cesium sodium copper phosphide (CsNa₂Cu₃P₂) [R3̄m] by r2SCAN shifted to the HSE06 gap -> ordinary refractive index at 589 nm 4.70, index of refraction along c at a wavelength of 589 nm 3.04
hafnium niobium vanadium germanide (Hf₂NbVGe₂) [Immm] by r2SCAN -> density of states at the Fermi level with spin-orbit coupling 0.43 per eV per atom
GdAl intermetallic [Pbcm] by r2SCAN -> Fermi-level density of states 0.58 per eV per atom
Ba₂Rh₃PdSn₄ intermetallic [P4̄m2] by r2SCAN -> absolute value of eQV_zz/h at the palladium nucleus 139 MHz, highest-frequency Pd NQR line 41.8 MHz
europium manganese oxide (EuMn₂O₈) [P3̄m1] by r2SCAN+rVV10 -> interband imaginary permittivity ε″ at 3 eV 6.0, interband imaginary permittivity ε″ at 5 eV 4.0
SrCa₂Zn₂ intermetallic [P4/mbm] by r2SCAN (remark: metallic, and in good metals electrons carry most of the heat) -> B/G ratio 2.06, longitudinal sound velocity 3.70 km/s, transverse sound velocity 2.01 km/s, average sound speed v_avg 2.24 km/s, Debye temp. 214 K, minimal lattice thermal conductivity (k_min) 0.44 W/(m·K)
Ti₄Co₃Ni intermetallic [R3̄m] by r2SCAN -> fractional change in magnetic moment per fractional change in volume 1.82, bulk modulus −V(∂P/∂V) 159 GPa
MgScInCl6 [P-31c] by r2SCAN+rVV10 -> CBM effective mass 4.60 m₀
Fr3H2I [P-3m1] by r2SCAN + spin-orbit coupling -> r2SCAN-calculated gap including spin-orbit effects 2.68 eV
La₂MgPt₃Zn₄ intermetallic [P4̄m2] by r2SCAN -> absorption cross section per particle volume (C_abs/V) for a small sphere immersed in water, 400 to 700 nm 23 μm²/μm³, absorption cross section per particle volume (C_abs/V) for a small sphere immersed in water, 700 to 1350 nm 4.5 μm²/μm³
copper indium hafnium selenide (CuInHfSe₃) [Cmcm] by r2SCAN + spin-orbit coupling -> valence-band spin splitting 0.00 meV, coefficient α of the SOC-induced valence-band spin splitting 0.00 eV Å, conduction band spin-splitting energy 0.00 meV, linear spin-splitting coefficient of the conduction band 0.00 eV Å
CuGe₂As₃ [Imm2] by r2SCAN -> Cu 3d PDOS per atom integrated over occupied states 9.7, occupied Cu 3d band centre relative to EF -3.21 eV, Ge 4s PDOS per atom integrated over occupied states 1.4, occupied Ge 4s band centre relative to EF -9.98 eV, Ge 4p PDOS per atom integrated over occupied states 2.4, As 4s PDOS per atom integrated over occupied states 1.6
AlBiAsO₆ [P3̄1c] by r2SCAN -> dNN(As–O) 1.83 Å, dNN(Al–O) 1.89 Å, dNN(Bi–O) 2.27 Å
Ca3Cu2Zn2As4 [P-3m1] by r2SCAN -> in-plane (ab) hole effective mass 0.17 m₀, hole effective mass along [001] 2.3 m₀
Tl2MnTe2 [Ibam] by r2SCAN+rVV10 -> magnetization M 0.0 μB/atom
Ba3(BH4)3(BO3) [Cmc21] by r2SCAN -> non-SOC r2SCAN band gap 4.32 eV